Computed values

* cyclo[C(CH(CH3)2)CH(O)CHC(CH3)CHCH]* → cyclo[C(CH(CH3)2)CH(O)CHC(CH2)CHCH]* + H* on Ru(0001): harmonic transition-state theory on optB88-vdW//rev-vdW-DF2 (remark: the same calculation in rev-vdW-DF2 missed its lab check on barriers) log₁₀ of the forward rate constant kf (s⁻¹) at 200 °C 11.4, log₁₀ of the forward rate constant kf (s⁻¹) at 300 °C 11.7, log₁₀ of the forward rate constant kf (s⁻¹) at 400 °C 11.9, log10 of the reverse rate coefficient in s⁻¹ per surface site at 300 °C, for unit coverages of the reacting species 6.1
* reaction Mo((CH3)3CN)2Cl2* → Mo(CH3C(CH2)(CH3)N)((CH3)3CN)Cl2* + H* on Mo(110): harmonic transition-state theory on r²SCAN+rVV10//rev-vdW-DF2 (remark: the same calculation in rev-vdW-DF2 missed its lab check on barriers; it probably has a faster way to split) log₁₀ of the forward rate constant kf (s⁻¹) at 200 °C 6.7, log₁₀ of the forward rate constant kf (s⁻¹) at 300 °C 7.8, log₁₀ of the forward rate constant kf (s⁻¹) at 400 °C 8.5, log10 of the reverse rate coefficient in s⁻¹ per surface site at 300 °C, for unit coverages of the reacting species -0.4, log10 of the reactive sticking coefficient at 300 °C 0.0